Computed values

## reduced-density amorphous InGaZnO$_4$ (ρ = 5.24 g cm⁻³), O atom (bonded to 1 In and 2 Ga; 2.90 Å from the defect) at an O vacancy holding one H (charge +1; as H on metal; the missing O was bonded to 2 In and 1 Ga; nearest metals Ga at 1.8 Å, In at 2.3 Å, In at 2.4 Å, Ga at 3.3 Å and In at 3.4 Å)
r²SCAN results
remark: such values missed their lab check; a learned potential made the glass
quadrupole coupling C_Q of ¹⁷O: 4.45 MHz
field-gradient asymmetry η: 0.31

## GaF$_3$ bulk (space group R-3c), etch reaction GaF3(s) + 3 Hhfac(g) → Ga(hfac)3(g) + 3 HF(g)
HSE06-D3(BJ)//r2SCAN+rVV10 results
remark: only r2SCAN+rVV10 has a lab check's verdict
overall reaction energy per atom removed: 1.11 eV

## bare W(110), reaction [C5H4N]* + Ru(tmm)(CO)3 → [C5H4N]Ru(tmm)(CO)2* + CO (Ru(tmm)(CO)3 = tricarbonyl(trimethylenemethane)ruthenium) at a full inhibitor layer of pyridine (bound by pyridine → C5H4N* + ½ H2; 4.7 per nm²), less one molecule per cell,, 1.48 nm² cell, gas at 10 Pa
transition-state theory on r2SCAN+rVV10 results
remark: not checked against measurements; a structure isn't fully relaxed; an upper limit; from a constrained structure, not a true saddle; the true top may be higher; with estimated vibrations
log10 of the prefactor of the reaction from the adsorbed state in s⁻¹ (250 °C): 10.4
log10 of the rate constant of the reaction from the adsorbed state in s⁻¹ (250 °C): 0.6

## β-gallium oxide, interstitial H adjacent to a Si-for-Ga substitution ($\mathrm{H_{i}}$–$\mathrm{Si_{Ga}}$), C1-symmetric defect at the 4-fold Ga site, q = 0
PBEsol at r2SCAN's lattice results
bond length Si-H (at the defect): 1.576 Å

## silanol-terminated (101) alpha-cristobalite SiO$_2$ with 4.9 Q³ Si-OH sites per nm², ordered monolayer of the silanetriol C12H25F3O3Si (O-H* + R-Si(OH)3 → O-Si(OH)2R* + H2O, R = 12,12,12-trifluorododecyl), 2.45 × 10¹⁴ molecules/cm², 1 per cell
BEEF-vdW on rev-vdW-DF2 geometries results
remark: this kind of calculation missed its lab check; such changes were mostly too negative; the silanes aren't cross-linked
change in work function on coating (the step in the vacuum level, with no band bending): 0.36 eV

## NiLuGe (space group Pnma), at the r2SCAN equilibrium geometry, lattice constants ordered b < a < c
HSE06 + Boltzmann transport with a constant relaxation time results
remark: the same calculation in r2SCAN missed its lab check on Hall coefficients for a constant mean free path; so anisotropic that a polycrystal's value can lie far from the mean
ordinary weak-field Hall coefficient at 295 K (negative if electron-like) (field along a): 5.67 ×10⁻¹⁰ m³/C
ordinary weak-field Hall coefficient at 295 K (negative if electron-like) (field along b): 0.532 ×10⁻¹⁰ m³/C
ordinary weak-field Hall coefficient at 295 K (negative if electron-like) (field along c): 2.72 ×10⁻¹⁰ m³/C
ordinary weak-field Hall coefficient at 295 K (negative if electron-like) (averaged over directions): 2.98 ×10⁻¹⁰ m³/C

## Mn substituting for W adjacent to V_S in free-standing monolayer 2H-WS$_2$
r2SCAN+rVV10 results
most stable charge with Fermi level in mid gap: 0.00 e

## bimolecular gas-phase exchange TaCl$_5$ + SiH$_2$I$_2$ → TaCl$_4$I + SiH$_2$ClI
r2SCAN-D4//ωB97X-D3(BJ) results
remark: not checked against measurements
activation enthalpy at 298 K (from separated reactants, singlet path): 69.7 kJ/mol

## rhombohedral germanium telluride, interstitial Zn ($\mathrm{Zn_{i}}$)
r2SCAN+rVV10 results
Bader charge of the Zn atom (defect charge +2): 0.51 e
Bader charge of the Zn atom (defect charge 0): 0.44 e

## freestanding (111)-oriented HfO$_2$ thin film 5 cation layers thick, cut from the ferroelectric orthorhombic Pca2_1 phase, c as the polar axis, uptake of 3 HCl per surface in a 45 Å² cell
r2SCAN+rVV10 results
remark: not checked against measurements
mean bond length of Cl bound to 1 cation (at the polarization's positive face): 2.53 Å
mean Bader charge of Cl bound to 1 cation (at the polarization's positive face): -0.69 e
mean bond length of Cl bound to 3 cations (at the polarization's positive face): 2.69 Å
mean Bader charge of Cl bound to 3 cations (at the polarization's positive face): -0.66 e
mean bond length of O bound to 3 cations (at the polarization's positive face): 2.08 Å
mean Bader charge of O bound to 3 cations (at the polarization's positive face): -1.30 e

## c-silicon, substitutional S adjacent to substitutional Al (SSi–AlSi), Q = 0, S = 1/2, point group ~Cs
DD-PBE0 on HSE06 geometries results
net spin on all the Al atoms: 0.02 electrons
net spin on all the S atoms: 0.06 electrons
net spin on all the Si atoms: 0.93 electrons

## TiO$_2$ in the anatase structure, (112)-oriented film under +1% biaxial strain, space group C2/c, axes of the ideal anatase cell with a ≤ b, single domain, 0 K, constant strain
PBEsol results
remark: the same calculation in r2SCAN+rVV10 missed its lab check
permittivity between fields of ±1 MV/cm (normal to the film): 53.4
polarization induced by 1 MV/cm (normal to the film): 4.64 μC/cm²
energy density stored at 1 MV/cm (normal to the film): 2.32 J/cm³

## bare Pt(111), reaction HfCpCl3 → C5H4Cl3Hf* + H* (by C-H scission; HfCpCl3 = trichloro(cyclopentadienyl)hafnium), 1.07 nm² cell
optB88-vdW//r2SCAN+rVV10 results
remark: not checked against measurements; its electronic state is in doubt
reaction energy (from the separated reactants to the adsorbed products, with the surface annealed): -1.53 eV

## (0001)-oriented wurtzite AlN between shorted (110)-oriented platinum electrodes, single-domain film of 8 cation layers, abrupt interfaces, fcc-Pt coherently strained to the film
RPBE on r2SCAN+rVV10 geometries results
remark: not checked against measurements; an electrode reconstructed
out-of-plane electric field in the film (negative if it opposes the polarization): -0.8 MV/cm

## the reaction CH3NH* → CH2NH* + H* on Al-terminated RuAl(100)
r2SCAN+rVV10//rev-vdW-DF2 results
remark: not checked against measurements
reaction energy (each species adsorbed separately): 0.87 eV

## freestanding (010)-oriented ZrO$_2$ thin film 2 cation layers thick, cut from the ferroelectric orthorhombic Pca2_1 phase, P ∥ c, 2 × (O → 2 F) per face, 27 Å² cell
r2SCAN+rVV10 results
remark: not checked against measurements; the film left that phase as it relaxed, and what it became depends on the search
spacing between cation layers 1 and 2 (counted from the surface, mean of both faces): 2.823 Å

## gaseous Ru(cyclo[C(C(CH3)2)CHCHC(CH3)CHCH])(chd), chd: 1,3-cyclohexadiene
ωB97M-V//ωB97X-D3(BJ) results
ground-state spin multiplicity: 2

## N$_2$H$_4$/a-Si$_3$N$_4$ (4.3 NH$_2$ nm⁻², 4.3 NH nm⁻²), coverage 0.86 × 10¹⁴ cm⁻², molecular state
RPBE-D3//r2SCAN+rVV10 results
remark: not checked against measurements; one small patch, and a learned potential made the glass; the surface is metastable, as it has a lower form
adsorption energy (negative if bound): -0.77 eV

## CHOH on F-precovered Ir(111) (11.6 F/nm²), 1.03 nm² of surface per periodic cell
r2SCAN+rVV10//rev-vdW-DF2 results
remark: the same calculation in rev-vdW-DF2 missed its lab check on clean surfaces
formation energy (against CH4(g), H2O(g) and H2(g)): -0.04 eV
change in adsorption energy from the clean surface (positive if weaker): -1.00 eV

## CH$_3$CO(a) → CH$_3$C(a) + O(a) on the Ru(10-15) facet
r2SCAN+rVV10//rev-vdW-DF2 results
remark: not checked against measurements
reaction energy (each species adsorbed separately): -1.05 eV

## gas-phase electron-impact dissociative ionization e + Mo(SiH$_3$)F$_5$ → MoF$_5$⁺ + SiH$_3$ + 2e
ωB97M-V//ωB97X-D3(BJ) results
remark: not checked against measurements
thermochemical threshold energy at 0 K: 11.20 eV

## reaction [ZrCl(OH)(H$_2$O)$_6$]²⁺ ⇌ [ZrCl(OH)$_2$(H$_2$O)$_3$]⁺ + 2 H$_2$O + H⁺ in aqueous solution
PBE0-D3(BJ)/SMD//B3LYP-D4 with 12 explicit outer waters results
remark: the same calculation in ωB97M-V/SMD missed its lab check; the method's mean absolute error on like measurements is 2.2 log units
pKa at 25 °C: -4.0

## C on Si's site near the interface of nitrided SiO2 on 4H-SiC(11-20), 0.9 Å into the 4H-SiC from interface 2, at a site bonded to 1 C + 2 N + 1 O
HISS results
remark: one site in one model; shallow levels aren't counted
stable charge with the Fermi level at the VBM of 4H-SiC: 1 e
stable charge with the Fermi level at the CBM of 4H-SiC: 0.00 e

## gas-phase oxidative-addition pathway from Rh(CH$_2$CHCH$_2$)(CO) + SiH$_4$ to RhH(CH$_2$CHCH$_2$)(SiH$_3$)(CO)
ωB97X-D3(BJ) results
remark: the bond is only partly broken in the product
Si-H distance (broken bond, in the product): 1.83 Å
Si-H Mayer bond order (broken bond, in the product): 0.39
Rh-Si distance (new bond in the product): 2.31 Å
Rh-Si Mayer bond order (new bond in the product): 0.80
Rh-H distance (new bond in the product): 1.61 Å
Rh-H Mayer bond order (new bond in the product): 0.57

## Mo(110) slab with a p(2×1) array of O adatoms in threefold-coordinated hollows (½ monolayer), Ta atom (in Cl4Ta; bonded to 4 Cl, and to 2 O of the surface) of reacted TaCl5 (split into Cl4Ta (on Mo and O) and Cl (on Mo)), 0.89 nm⁻² coverage
RPBE ΔSCF on r2SCAN+rVV10 geometries results
remark: its lab check passed, but had no case like this; its calibration, in a metal, may not carry over; other products may be lower; less sure for a transition metal in a compound
core-level Ta 4f7/2 binding energy (from the Fermi level, calibrated to one measured line): 24.93 eV

## the gas-phase dissociative ionization e⁻ + SiMe2(iPr) → SiMe2⁺ + iPr + 2 e⁻
B2GP-PLYP-D3(BJ)//ωB97X-D3(BJ) results
remark: not checked against measurements
thermochemical threshold energy at 0 K: 10.01 eV

## TiN (space group Fm-3m), Si on Ti's site at the top of the slip by 1/2[1-10] on (110)
r²SCAN results
remark: not checked against measurements; the reference site may not be converged
segregation energy (on the site nearest the fault plane, negative if bound): -0.366 eV

## gas-phase reaction SbH2(OSiMe3) → SbH + SiMe3(OH)
transition-state theory on r2SCAN-D4//PBE0-D3(BJ) results
remark: not checked against measurements; the products need a change of spin
log10 of the high-pressure rate constant in s⁻¹ (200 °C): -8.3
log10 of the high-pressure rate constant in s⁻¹ (300 °C): -4.5
log10 of the high-pressure rate constant in s⁻¹ (400 °C): -1.8

## oxygen-deficient Al-doped rutile TiO$_2$ (2 Ti-site Al and 1 O vacancy in 8 f.u.), (110) epilayer, -1% biaxial strain, most stable atomic arrangement identified, sp. gr. Cm, ideal rutile crystal axes chosen so that a ≤ b
r2SCAN+rVV10 results
remark: not checked against measurements
lattice constant a: 4.528 Å
lattice constant b: 4.528 Å
lattice constant c: 2.924 Å
volume per formula unit: 29.95 Å³
largest deviation of a cell angle from 90°: 2.7 degrees

## Mo atom occupying an Ti site in amorphous Ti$_{38}$B$_{25}$N$_{37}$, unweighted average over sites
RPBE on r2SCAN geometries results
remark: not checked against measurements; a learned potential made the glass; the electronic state varies in some hops; sites were chosen for an easy hop of the host's atom
barrier to hop into a neighbouring Ti vacancy: 1.72 eV
activation energy of the vacancy hop relative to Ti's own (barrier difference less binding): 0.75 eV

## single gas-phase pair of neutral Ge and Y atoms, pair energy minus the sum of the isolated-atom energies, lowest state found
scalar-relativistic PBE0 results
remark: not checked against measurements
interaction energy (1.3 Å apart): 42.96 eV
interaction energy (1.4 Å apart): 28.05 eV
interaction energy (1.5 Å apart): 18.13 eV
interaction energy (1.6 Å apart): 11.49 eV
interaction energy (1.8 Å apart): 3.889 eV
interaction energy (2 Å apart): 0.271 eV

## La,Al-codoped t-Hf$_{0.5}$Zr$_{0.5}$O$_2$ (P42/nmc) with 6.25% La and 6.25% Al on the cation sublattice and 3.12% of O sites vacant for charge compensation, relaxed lattice parameters and positions (zero stress), one Hf$_{14}$Zr$_{14}$La$_2$Al$_2$O$_{62}$ SQS, no configurational averaging
r2SCAN+rVV10 results
remark: not checked against measurements; the tetragonal cell is distorted, and is tetragonal only on average
Hill bulk modulus: 205 GPa
Hill shear modulus: 68 GPa